Crystal  Symmetry  System  Method  Remark  Result
MgScGaO4  R3m, no. 160  -  DFT-LDA  -  direction-averaged hole mass m_h (harmonic mean) 1.461 m_e
γ-GaSe  -  freestanding sheet, 3 layers  PBE+D3(BJ)  -  direction-averaged hole mass m_h (harmonic mean) 1.738 m_e
Bi3SbTe6  Cm, no. 8  freestanding sheet, 1 layer  r2SCAN+D4  -  direction-averaged hole mass m_h (harmonic mean) 0.524 m_e
Al4N3F3  C2, no. 5  -  GGA-PBEsol  -  direction-averaged hole mass m_h (harmonic mean) 1.845 m_e; polycrystalline shear modulus in the Voigt-Reuss-Hill approximation 94.37 GPa; VRH Young's modulus 237.2 GPa; isotropic Poisson ratio (VRH) 0.257; polycrystalline longitudinal sound velocity 9.040 km s⁻¹
MgZn4O5  I-4, no. 82  -  GGA-PBE  -  direction-averaged hole mass m_h (harmonic mean) 0.599 m_e
InGaSSe  P63mc  -  r2SCAN+D3(BJ)  -  direction-averaged hole mass m_h (harmonic mean) 0.301 m_e
Zn2SnGeS6  R3, no. 146  -  PBE+D3(BJ)  doubtful: the gap is so narrow that the bands may be inverted  direction-averaged hole mass m_h (harmonic mean) 0.668 m_e
K4AgAuSb2  C2/m  -  GGA-PBEsol  -  direction-averaged hole mass m_h (harmonic mean) 1.219 m_e; polycrystalline shear modulus in the Voigt-Reuss-Hill approximation 9.51 GPa; VRH Young's modulus 24.55 GPa
Ga2Al2SiO8  C2/m, no. 12  -  GGA-PBE  -  direction-averaged hole mass m_h (harmonic mean) 3.617 m_e; polycrystalline shear modulus in the Voigt-Reuss-Hill approximation 97.24 GPa; VRH Young's modulus 245.6 GPa; isotropic Poisson ratio (VRH) 0.263; polycrystalline longitudinal sound velocity 8.318 km s⁻¹
Cd2I3Cl  R-3m, no. 166  freestanding sheet, 1 layer  PBE+D3(BJ)  -  direction-averaged hole mass m_h (harmonic mean) 0.579 m_e
CdSnS2  R3m, no. 160  -  r2SCAN+D3(BJ)  -  direction-averaged hole mass m_h (harmonic mean) 0.922 m_e
TiSn3O8  R-3, no. 148  -  GGA-PBE  doubtful  direction-averaged hole mass m_h (harmonic mean) 1.473 m_e
In2GaAl2As5  Cm, no. 8  -  GGA-PBEsol  -  direction-averaged hole mass m_h (harmonic mean) 0.100 m_e; polycrystalline shear modulus in the Voigt-Reuss-Hill approximation 34.15 GPa; VRH Young's modulus 87.08 GPa
TeSe5  C2  -  GGA-PBE  -  direction-averaged hole mass m_h (harmonic mean) 0.328 m_e; polycrystalline shear modulus in the Voigt-Reuss-Hill approximation 8.23 GPa; VRH Young's modulus 20.21 GPa; highest Γ-point phonon frequency of the simulation cell 219.9 cm-1; isotropic Poisson ratio (VRH) 0.228; polycrystalline longitudinal sound velocity 2.181 km s⁻¹
AlBN2  Pmc21, no. 26  -  PBE+D3(BJ)  -  direction-averaged hole mass m_h (harmonic mean) 0.908 m_e
Cs6ZnSe4  P63mc, no. 186  -  GGA-PBEsol  -  direction-averaged hole mass m_h (harmonic mean) 1.696 m_e